Simulation summary

At the DFT-PBEsol level, a (110) slab of ordered CoGa0.5Al0.5 (roughly 8 Å in thickness, outermost Al sites occupied by Mn) shows a DOS within ~0.2 eV of EF of 0.944 states/eV per atom, a spin polarisation near the Fermi level of 22.25 % and a maximum local spin moment of 3.134 Bohr magnetons. According to DFT-r2SCAN, N substituting for O (5-fold site) in Sr2CrNbO6 (space group C2/m) (1 in 18) (remark: not the ground state) has a unit cell dimension a of 9.640 Å, a cell parameter along the b axis of 5.562 Å, a lattice constant c of 5.587 Å, an average bond length at the dopant site (2 nearest neighbors) of 1.906 Å and a volumetric strain based on volume per atom of -0.220 %. At the HISS level, Ti3Pd5 (space group P4/mmm) shows a DOS within ~0.4 eV of EF of 0.427 states/eV per atom. According to DFT-r2SCAN, the BaCuSr2 (11-20) surface (space group R-3m) (6.5 Å slab) has an average nearest-neighbor distance of 3.391 Å, a slab thickness between the outermost nuclei of 4.516 Å and a shortest interatomic contact of 3.030 Å. According to HSE06+D3(BJ), ordered Si0.75Ge0.25S2 (space group P1) (remark: doubtful: it includes the strain energy of another functional's geometry) has a ΔEf of -0.7 eV per atom. At the rMS-RPBEl level, selenium-site arsenic in FSeY (space group P-6m2) (As doping level: 12.5%) shows a calculated max. energy gap near EF of 1.241 eV and a calculated occupied-unoccupied gap of 0.000 eV. At the WC level, Ti6Co2NiPd3 (space group Cmmm) shows a DOS within ~0.4 eV of EF of 1.213 states/eV per atom. At the DFT-r2SCAN level, the La3N6W2 (101) surface (space group I4/mmm) (7.8 Å slab) shows a specific surface energy of 1.3 J/m2. At the DFT-r2SCAN level, La2Pd5Zn2 (space group P4/mmm) shows a DOS within ~0.4 eV of EF of 0.421 states/eV per atom. According to DFT-r2SCAN, yttrium-site hafnium (site 2 of 2) in InPd12Y3 (space group P4/mmm) (site fraction 1/6) has a unit cell dimension a of 4.066 Å, a lattice constant c of 16.16 Å, an average bond length at the dopant site (12 nearest neighbors) of 2.830 Å and a volumetric strain based on volume per atom of -1.103 %. According to v2-sregTM, a sheet of NbTi2SnS8 (space group C2) (3 layers) has a DOS within ~0.2 eV of EF of 0.358 states/eV per atom. At the DFT-HSE06 level, P4Rh4SSe3 (space group R3) shows a median of the energy distribution of optical transitions of 4.496 eV and an enthalpy of mixing ΔH_mix from the P213 end members RhPSe and RhPS of 10.87 meV atom⁻¹. According to sX-LDA, the AgInSeTe (010) surface (space group Cc) (8.8 Å slab) has an E_vac − E_CBM of 4.5 eV. According to PET-OMat-S (machine-learned potential), AsCsZn (space group C2/m) has a frequency of the lowest Γ-point optical mode (negative values denote imaginary frequencies) of 27.61 1/cm. According to r2SCAN+SOC, barium-site rubidium in Ag2BaIn2Mg (space group C2/m) (site fraction 1/4) (remark: doubtful: it includes the strain energy of another functional's geometry) has an energy of substitution of 1.2 eV. At the DFT-HSE06 level, oxygen-site sulfur (next to 2 Ge and 1 Si) in ordered Ge0.5Si0.5O2 (space group Cmmm) (site fraction 1/32) shows an energy of substitution of 6.5 eV. According to DFT-PBEsol, the AgMnZn (110) surface (space group P4/nmm) (3.9 Å slab) has an electron work function of 4.5 eV. At the DFT (LDA) level, the B2C2Ca (100) surface (space group I4/mcm) (5.3 Å slab) shows an E_vac − E_CBM of 3.3 eV. At the r2SCAN+D3(BJ) level, a neutral In vacancy (site 2 of 4) in In4Ga2Se5S (space group P3m1) (36-atom cell) shows a net magnetic moment of the simulation cell (spin only) of 1 Bohr magnetons and a maximum local spin moment of 0.205 Bohr magnetons. At the SCAN+rVV10 level, a neutral antimony vacancy (next to 2 S and 4 Te) in S2Sb6Te7 (space group P-1) (supercell size: 30 atoms, reference: pure elements) (remark: doubtful: it includes the strain energy of another functional's geometry) shows an E_form of 1.2 eV. According to DFT-HSE06, neutral antisite titanium on the palladium sublattice (14-fold site) in Pd4Ti3 (space group R-3) (28-atom simulation cell, Pd-rich chemical potentials) (remark: doubtful: it includes the strain energy of another functional's geometry) has an E_form of 3.0 eV. At the PET-OMat-S+D3(BJ) (machine-learned potential) level, a neutral carbon vacancy (site 3 of 3) in C3GaNSi3 (space group Pm) (supercell size: 32 atoms, reference: pure elements) shows an E_form of 4.4 eV. According to GAM, a neutral radium vacancy in O6OsRa2Y (space group I4/mmm) (supercell size: 40 atoms, reference: pure elements) (remark: not the ground state; doubtful: it includes the strain energy of another functional's geometry) has an E_form of 4.5 eV. At the DFT-HSE06 level, a (10-10) film of Fe3Sn (about 9 Å thick) shows a calculated E_gap of 0.0 eV. At the r2SCAN+D3(BJ) level, ZrMo3S8 (space group Imm2) shows a DOS within ~0.4 eV of EF of 0.263 states/eV per atom. According to PET-OMat-S (machine-learned potential), silicon-site zinc in 2H-CSi (space group P6_3mc) (site fraction 1/18) has an energy of substitution of 4.0 eV. At the DFT-HSE06 level, Au4LaMg2Zn (space group R-3m) shows a DOS within ~0.2 eV of EF of 0.415 states/eV per atom. At the HSE03 level, CNb2 (space group P-3m1) shows a DOS within ~0.4 eV of EF of 0.339 states/eV per atom. According to DFT-r2SCAN, neutral antisite germanium on the scandium sublattice in Ge3Sc (space group Cmcm) (simulation box of 32 atoms) has a DOS within ~0.4 eV of EF of 0.343 states/eV per atom. At the DFT-PBEsol level, the ilmenite CoO3Ti (0001) surface (18.4 Å slab) shows a DOS within ~0.2 eV of EF of 0.687 states/eV per atom, a spin polarisation near the Fermi level of -100 % and a maximum local spin moment of 2.537 Bohr magnetons. At the r2SCAN+SOC level, the BPd2 (010) surface (space group Pnnm) (5.1 Å slab) shows an electron work function of 4.7 eV. According to AM05, the LaMgNO (100) surface (space group Pca2_1) (5.7 Å slab) has an E_vac − E_CBM of 0.9 eV.